Calculated properties

Sc3Mg3PtSi2 (space group P-62m) was studied in DFT-r2SCAN, where its electron occupation of the 3d subshell per scandium atom equals 1.9, its occupied Sc 3d band center relative to the Fermi level equals -1.82 eV, its electron occupation of the 5d subshell per platinum atom equals 9.3, its occupied Pt 5d band center relative to the Fermi level equals -3.55 eV, its electron occupation of the 3p subshell per silicon atom equals 3.8 and its occupied Si 3p band center relative to the Fermi level equals -2.44 eV.
Ce2KN3 (space group #194) was studied in DFT-r2SCAN, where its energy above the ground-state hull equals 0.0 meV/atom, its atomisation energy per atom equals 5.14 eV per atom and its crystallographic density Dx equals 5.69 g/cm3.
Within r2SCAN+rVV10, Fr2S3Ti (space group #63) is found to have an enthalpy of formation of -1.6 eV per atom.
Within DFT-r2SCAN, Na3ScU2N6 (space group C2/m) is found to have an electron occupation of the 2p subshell per nitrogen atom of 3.9 and a N 2p-band center vs. VBM (occupied states) of -1.95 eV.
Within r2SCAN+rVV10, BiDySe4Tl2 (space group #10) is found to have a hole eff. mass (6° from ab-plane normal) of 0.24 m_0, a mh at 6° to [100] of 0.50 m_0 and a b-axis hole effective mass of 0.51 m_0.
Br6Pu2Rb (space group #162) was studied in r2SCAN+rVV10, where its nearest-neighbour bond length d(Pu–Br) equals 2.94 angstrom and its nearest-neighbour bond length d(Rb–Br) equals 3.38 angstrom.
Ca4N4Ru (space group #2) was studied in DFT-r2SCAN, where its V/N equals 15 Å³/atom.
Within r2SCAN+rVV10, C13H10FNO4S (space group Pc) is found to have a density of states effective mass for electrons of 4.0 m_0, a Nc at 300 K of 2e+20 per cm³, an energy separation between the two lowest conduction bands of 0.00 eV, a hole effective mass mp* of 4.2 m_0, a hole DOS effective mass of 9.2 m_0 and a VB effective density of states at 300 K of 7e+20 per cm³.
Within DFT-r2SCAN, AgGa3Sr4 (space group #25) is found to have an ε″ (interband, 0.5 eV) of 59, an ε″ (interband, 0.75 eV) of 31, an ε″ (interband, 1 eV) of 19, an ε″ (interband, 1.25 eV) of 18, an ε″ (interband, 1.5 eV) of 16 and an ε″ (interband, 2 eV) of 9.7.
Within DFT-r2SCAN, Os-189 Mossbauer data on Os3Th7 (space group #186) is found to have a δ(Os) relative to the ¹⁸⁹Ir source of -2.30 mm/s.
Within DFT-r2SCAN, CHfTa (space group #62) is found to have a nearest-neighbour bond length d(Ta–C) of 2.17 angstrom and a nearest-neighbour bond length d(Hf–C) of 2.25 angstrom.
C9H11ClN4 (space group P-1) was studied in r2SCAN+rVV10, where its band gap pressure coefficient equals -99.0 meV/GPa, its theoretical dE_g/d ln V equals 1.05 eV, its theoretical direct band gap deformation potential ∂Eg,dir/∂ln V equals 0.97 eV and its K equals 10.6 GPa.
Ac2BaMn2O7 (space group #139) was studied in r2SCAN+U, where its magnitude of the Mn quadrupole coupling constant equals 14.1 MHz, its position of the highest-frequency peak in the manganese NQR spectrum equals 4.23 MHz, its actinium electric field gradient (Vzz) equals -24.7 ×10²¹ V/m² and its asymmetry parameter η of the Ac EFG tensor equals 0.00.
Ba2Cu5Zn5 (space group #47) was studied in DFT-r2SCAN, where its ε″ (interband, 0.5 eV) equals 72, its ε″ (interband, 0.75 eV) equals 46, its ε″ (interband, 1 eV) equals 38, its ε″ (interband, 1.25 eV) equals 26, its ε″ (interband, 1.5 eV) equals 16 and its ε″ (interband, 2 eV) equals 11.
Ba3BiO6 (space group R-3) was studied in DFT-r2SCAN, where its average partial charge on barium by Bader partitioning equals 1.59 e, its average partial charge on bismuth by Bader partitioning equals 2.58 e and its average partial charge on oxygen by Bader partitioning equals -1.22 e.
Fe3Mn13O32 (space group #12) was studied in r2SCAN+U, where its volume magnetization μ0M equals 1.00 T.
Within r2SCAN+rVV10 shifted to the HSE06 gap, BiNa3 (space group #165) is found to have a refractive index at 589 nm (E ⊥ c) of 3.85 and a n (E ∥ c, λ = 589 nm) of 4.59.
LaSi3Ti (space group #194) was studied in DFT-r2SCAN, where its smallest silicon–silicon separation d_min equals 2.42 angstrom, its nearest-neighbour bond length d(Ti–Si) equals 2.61 angstrom and its nearest-neighbour bond length d(La–Si) equals 3.10 angstrom.
LiEuErS3 (space group C2/m) was studied in DFT-HSE06 (remark: 4f levels left out), where its theoretical energy band gap equals 0.9 eV.
C2H6P2S6 (space group P21/c) was studied in r2SCAN+rVV10, where its enthalpy of formation equals -0.2 eV per atom.
CN2O2Y6 (space group #12) was studied in DFT-r2SCAN, where its Y-4d N(EF) per eV per Y atom equals 0.40, its C-2p N(EF) per eV per C atom equals 0.055, its O-2p N(EF) per eV per O atom equals 0.029 and its N-2p N(EF) per eV per N atom equals 0.050.
WNi2Rh2 (space group C2/m) was studied in DFT-r2SCAN, where its average Bader volume per W atom equals 13.3 Å³, its average Bader volume per Ni atom equals 10.9 Å³ and its average Bader volume per Rh atom equals 14.6 Å³.
Within r2SCAN+rVV10, CrVSe4 (space group P2/m) is found to have an enthalpy of formation of -0.7 eV per atom.
Pd2Pt6Rh (space group #12) was studied in DFT-r2SCAN, where its nearest-neighbour bond length d(Pd–Pt) equals 2.74 angstrom, its nearest-neighbour bond length d(Rh–Pt) equals 2.75 angstrom and its smallest platinum–platinum separation d_min equals 2.76 angstrom.
Within DFT-r2SCAN, Li4SmEr3Se8 (space group R-3m) is found to have an average electron effective mass of 0.48 m_0.
Within r2SCAN+rVV10, K4VP2S9 (space group Pna21) is found to have a b-axis hole effective mass of 0.44 m_0, an effective mass of holes in the a direction of 2.2 m_0 and a mh* along c of 5.1 m_0.
Within DFT-r2SCAN, MgNi2Si2 (space group #63) is found to have a V/N of 14 Å³/atom.
Within r2SCAN+rVV10, I4KSb (space group #12) is found to have a theoretical smallest same-k valence-to-conduction gap with SOC of 1.51 eV.
InMg4Sn3 (space group #47) was studied in DFT-r2SCAN, where its nearest-neighbour bond length d(Mg–In) equals 3.15 angstrom and its nearest-neighbour bond length d(Mg–Sn) equals 3.15 angstrom.
Within r2SCAN+rVV10 shifted to the HSE06 gap, C2H8N4O6Zn (space group #2) is found to have a zero-frequency electronic refractive index of 1.60, an ε_inf of 2.57, a n(589 nm) of 1.62, a double refraction at long wavelengths of 0.224, a double refraction for 589 nm light of 0.236 and a νd of 50.
AlRh4Ti2Y (space group #166) was studied in DFT-r2SCAN, where its average partial charge on yttrium by Bader partitioning equals 1.64 e, its average partial charge on titanium by Bader partitioning equals 1.44 e, its average partial charge on rhodium by Bader partitioning equals -1.61 e and its average partial charge on aluminum by Bader partitioning equals 1.94 e.
Within r2SCAN+rVV10, Ag2PbGeSe4 (space group I222) is found to have a nearest-neighbour bond length d(Ge–Se) of 2.36 angstrom, a nearest-neighbour bond length d(Ag–Se) of 2.60 angstrom and a nearest-neighbour bond length d(Pb–Se) of 3.16 angstrom.